Computed values

Compound; Case; Functional; Remark; Result
bare Ru(0001); "reaction SiC2H5Cl2* → SiCH3Cl* + CH2* + Cl* at a full inhibitor layer of dichlorodimethylsilane (bound by SiMe2Cl2 → SiC2H5Cl2* + ½ H2; 2.5 per nm²), 1.57 nm² cell"; rev-vdW-DF2//r2SCAN+rVV10; "r2SCAN+rVV10 missed its lab check on layers' densities and losses; other bonds change too; some of the layer's molecules broke further as it was packed; the products may lie far above their lowest places"; ΔE_rxn to the adsorbed products -1.26 eV
hydroxylated monoclinic HfO2(-111) slab with a terminal OH density of 2.3 nm⁻² and a bridging OH density of 2.3 nm⁻²; reaction Mo(CO)6 → Mo(CO)5* + CO, 1.31 nm² of surface per supercell; rev-vdW-DF2//r2SCAN+rVV10; not checked against measurements; "reaction energy from the separated reactants to the adsorbed products -0.31 eV; reaction energy between isolated reactants and isolated products 0.25 eV; gaseous product desorption energy 0.55 eV"
clean tungsten (110) surface; "reaction Hf(NMe2)4 → C8H23HfN4* + H* (by C-H scission; Hf(NMe2)4 = tetrakis(dimethylamido)hafnium) at a full inhibitor layer of phenol (bound by phenol → C6H5O* + ½ H2; 2.7 per nm²), less one molecule per cell,, 1.48 nm² of surface per supercell"; r2SCAN+rVV10; not checked against measurements; reaction energy from the separated reactants to the adsorbed products -1.58 eV
NH2- and H-passivated Si(100)-(2×1) with one of each on every dimer and the NH2 groups lined up on a single side of the row; reaction Si-H* + MoOCl4 → Si-Cl* + MoHOCl3, 1.18 nm² of surface per supercell; HSE06-D3(BJ)//r2SCAN+rVV10; not checked against measurements; reaction energy between isolated reactants and isolated products -0.54 eV
β-Si3N4(0001) with 6.0 OH and 6.0 NH per nm², carrying the product of O-H* + Ru(cymene)(chd) → O-Ru(cymene)(chd·H)*; reaction Ru(cymene)(chd·H)* + H2 → RuH(cymene)* + chd·H2, 1.50 nm² of surface per supercell; ωB97M-V//r2SCAN+rVV10; "not checked against measurements; the slab has a lower form"; "reaction energy from the separated reactants to the adsorbed products -0.41 eV; reaction energy between isolated reactants and isolated products 0.12 eV; energy of the separated products relative to the separated reactants, with surface annealing 0.01 eV; gaseous product desorption energy 0.53 eV"
OH-terminated a-MoO3 (4.1 OH/nm²) as a model for molybdenum native oxide; "reaction RuCp2 → C10H9Ru* + H* (by C-H scission, and then H2O leaves to the gas, taking the surface's OH with it; RuCp2 = bis(cyclopentadienyl)ruthenium), 1.46 nm² of surface per supercell"; rev-vdW-DF2//r2SCAN+rVV10; "not checked against measurements; a structure isn't fully relaxed; one patch of a glass that a learned potential made"; reaction energy between isolated reactants and isolated products 0.77 eV
clean molybdenum (110) surface; "reaction C4H10N* → C4H9* + HN* at a full inhibitor layer of butylamine (bound by BuNH2 → C4H10N* + ½ H2; 5.9 per nm²), 1.54 nm² of surface per supercell"; r2SCAN+rVV10; "this method missed its lab check on layers' densities and losses; the products may lie far above their lowest places"; ΔE_rxn to the adsorbed products -0.58 eV
methylated amorphous SiO2 with 2.8 Si-CH3/nm² and 1.4 OH/nm² (model of SiOCH); reaction O-H* + Mn(iPr-amd)2 → O-Mn(iPr-amd)* + HiPr-amd (Mn(iPr-amd)2 = bis(N,N'-diisopropylacetamidinato)manganese), 1.45 nm² of surface per supercell; r2SCAN+rVV10; "not checked against measurements; one patch of a glass that a learned potential made; the slab may have a lower form"; "reaction energy from the separated reactants to the adsorbed products -1.98 eV; reaction energy between isolated reactants and isolated products -0.33 eV; gaseous product desorption energy 1.65 eV"
clean TiN(100) surface; "reaction Co(iPr-amd)2 → C16H33CoN4* + H* (by C-H scission, with the H going to the surface's N; Co(iPr-amd)2 = bis(N,N'-diisopropylacetamidinato)cobalt), 1.78 nm² of surface per supercell"; rev-vdW-DF2//r2SCAN+rVV10; not checked against measurements; reaction energy from the separated reactants to the adsorbed products -1.78 eV
bare Cu(111); "reaction Ru(EtCp)2 → C14H17Ru* + H* (by C-H scission; Ru(EtCp)2 = bis(ethylcyclopentadienyl)ruthenium) at a full inhibitor layer of 1-hexene (bound by BuCHCH2 → C6H11* + ½ H2; 2.7 per nm²), 1.48 nm² cell"; optB88-vdW//r2SCAN+rVV10; not checked against measurements; reaction energy from the separated reactants to the adsorbed products 0.07 eV
bare Co(0001); reaction Ru(acac)2(CO)2 → Ru(acac)2(CO)* + CO* (Ru(acac)2(CO)2 = bis(acetylacetonato)dicarbonylruthenium), 1.47 nm² cell; optB88-vdW//r2SCAN+rVV10; not checked against measurements; reaction energy from the separated reactants to the adsorbed products -2.80 eV
amorphous WO3 with 4.1 OH per nm² (a model of tungsten's native oxide), carrying the product of O-H* + Ru(EtCp)(dmpd) → O-Ru(EtCp)* + Hdmpd; reaction Ru(EtCp)* + H2 → RuH* + EtCpH, 1.46 nm² of surface per supercell; rev-vdW-DF2//r2SCAN+rVV10; "not checked against measurements; a structure isn't fully relaxed; one patch of a glass that a learned potential made; the precursor's own reaction is doubtful"; "reaction energy between isolated reactants and isolated products 3.57 eV; gaseous product desorption energy 3.52 eV"